{"compound": "RhO(hfac)* → RhO* + hfac* on the Rh(100) surface", "system": "hfac: hexafluoroacetylacetonate", "method": "optB88-vdW//rev-vdW-DF2", "remark": "the same calculation in rev-vdW-DF2 missed its lab check; an earlier saddle may be higher", "ETS − EIS, with the adsorbed reactant as initial state [eV]": 0.53}
{"compound": "CH4* → CH3* + H* on θ-CuAl2(101) (Al/Cu-terminated)", "method": "optB88-vdW//rev-vdW-DF2", "remark": "the same calculation in rev-vdW-DF2 missed its lab check", "ETS − EIS, with the adsorbed reactant as initial state [eV]": 1.69, "saddle-point energy with respect to the gaseous reactant [eV]": 1.54}
{"compound": "on-surface decomposition of Al(CH3CH(CH2)CH3)3F* to Al(CH3CH(CH2)CH3)2F* and CH3CH(CH2)CH3* on the Al-terminated D023 ZrAl3(110) slab", "method": "RPBE//rev-vdW-DF2", "ETS − EIS, with the adsorbed reactant as initial state [eV]": 0.84}
{"compound": "the reaction NH3* → NH2* + H* on Ru(0001) precovered with 1.9 Me-amd per nm²", "system": "1.59 nm² cell, Me-amd: N,N'-dimethylacetamidinate", "method": "optB88-vdW//rev-vdW-DF2", "remark": "the same calculation in rev-vdW-DF2 missed its lab check on clean surfaces' barriers", "ETS − EIS, with the adsorbed reactant as initial state [eV]": 1.21, "activation barrier for the back reaction starting from separately adsorbed products [eV]": 1.42}